Computed values

ScNb2Mn3 in P4/mmm by r²SCAN + spin-orbit coupling -> Sc orbital moment for magnetization along the c axis 0.007 μB
MnRhPtGa in I-4m2 by r²SCAN + spin-orbit coupling -> Mn orbital moment for magnetization along the c axis 0.032 μB, local orbital moment on Mn for spin quantisation along the a axis 0.026 μB
CsRb2MnBr5 in I4/mcm by r²SCAN + spin-orbit coupling -> Mn orbital moment for magnetization along the c axis 0.012 μB, local orbital moment on Mn for spin quantisation along the a axis 0.014 μB
FeRh4CuIn2 in P4/mmm by r²SCAN + spin-orbit coupling -> Fe orbital moment for magnetization along the c axis 0.067 μB, Rh orbital moment for magnetization along the c axis 0.023 μB, local orbital moment on Fe for spin quantisation along the a axis 0.058 μB, local orbital moment on Rh for spin quantisation along the a axis 0.026 μB
Ti3Mn2Co in P4/mmm by r²SCAN + spin-orbit coupling -> Mn orbital moment for magnetization along the c axis 0.012 μB, local orbital moment on Mn for spin quantisation along the a axis 0.015 μB, local orbital moment on Co for spin quantisation along the a axis 0.029 μB
ScHfCo2 in P4/mmm by r²SCAN + spin-orbit coupling -> Sc orbital moment for magnetization along the c axis -0.015 μB, local orbital moment on Sc for spin quantisation along the a axis -0.009 μB, local orbital moment on Hf for spin quantisation along the a axis -0.020 μB
V2CoRh in P4/mmm by r²SCAN + spin-orbit coupling -> local orbital moment on Rh for spin quantisation along the a axis 0.013 μB
Fe2PtCu in P4/mmm by r²SCAN + spin-orbit coupling -> Fe orbital moment for magnetization along the c axis 0.069 μB, Cu orbital moment for magnetization along the c axis 0.004 μB, local orbital moment on Fe for spin quantisation along the a axis 0.065 μB, local orbital moment on Cu for spin quantisation along the a axis -0.001 μB
NiRhIr2 in Pmm2 by r²SCAN + spin-orbit coupling -> Ni orbital moment for magnetization along the c axis 0.028 μB, orbital moment μ_L of Ni for b-axis magnetisation 0.025 μB
Y2VZnN in P4/mmm by r²SCAN + spin-orbit coupling -> Y orbital moment for magnetization along the c axis -0.001 μB, local orbital moment on Y for spin quantisation along the a axis -0.003 μB
Hf2Co3Ni in R-3m by r²SCAN + spin-orbit coupling -> local orbital moment on Hf for spin quantisation along the a axis -0.029 μB, local orbital moment on Ni for spin quantisation along the a axis 0.019 μB
SrRhRuO6 in P312 by r²SCAN + spin-orbit coupling -> Ru orbital moment for magnetization along the c axis -0.028 μB, Ru orbital moment for magnetization along [1 −1 0] -0.026 μB
Lu2FeGa8 in P4/mmm by r²SCAN + spin-orbit coupling -> Fe orbital moment for magnetization along the c axis 0.055 μB
MnIr2Te6 in C2/m by r²SCAN + spin-orbit coupling -> orbital moment per Mn atom for M ∥ [0.42 0 1] 0.047 μB, orbital moment per Ir atom for M ∥ [0.42 0 1] 0.013 μB, orbital moment μ_L of Ir for b-axis magnetisation 0.022 μB
MgFe2NiC in P4/mmm by r²SCAN + spin-orbit coupling -> Fe orbital moment for magnetization along [110] 0.071 μB, Fe orbital moment for magnetization along the c axis 0.037 μB
CrSbS4 in C2/m by r²SCAN + spin-orbit coupling -> orbital moment μ_L of Cr for b-axis magnetisation -0.018 μB, orbital moment per Cr atom for M ∥ [0.15 0 1] -0.019 μB
MnCo2Al3 in P4/mmm by r²SCAN + spin-orbit coupling -> Mn orbital moment for magnetization along the c axis 0.025 μB, Co orbital moment for magnetization along the c axis 0.019 μB, local orbital moment on Mn for spin quantisation along the a axis 0.015 μB, local orbital moment on Co for spin quantisation along the a axis 0.026 μB
TiTaCrRu in P4mm by r²SCAN + spin-orbit coupling -> local orbital moment on Cr for spin quantisation along the a axis -0.015 μB
potassium tetrafluoroferrate(III) (KFeF4) in Cmcm by r²SCAN + spin-orbit coupling -> orbital moment per Fe atom for M ∥ [0.15 1 0] 0.011 μB, Fe orbital moment for magnetization along the c axis 0.013 μB
CoNiRh4Ga2 in P4/mmm by r²SCAN + spin-orbit coupling -> Rh orbital moment for magnetization along the c axis 0.026 μB, local orbital moment on Rh for spin quantisation along the a axis 0.023 μB
KY2MnO5 in Immm by r²SCAN + spin-orbit coupling -> Mn orbital moment for magnetization along the c axis -0.014 μB
Fe6RhPd5 in Immm by r²SCAN + spin-orbit coupling -> orbital moment μ_L of Rh for b-axis magnetisation 0.054 μB, local orbital moment on Rh for spin quantisation along the a axis 0.051 μB
FeCoGaSi in F-43m by r²SCAN + spin-orbit coupling -> Fe orbital moment for magnetization along the c axis 0.013 μB, local orbital moment on Fe for spin quantisation along the a axis 0.022 μB, local orbital moment on Co for spin quantisation along the a axis 0.019 μB
MgMnRh4Al2 in P4/mmm by r²SCAN + spin-orbit coupling -> orbital moment μ_L of Mn for b-axis magnetisation 0.022 μB, Mn orbital moment for magnetization along the c axis 0.021 μB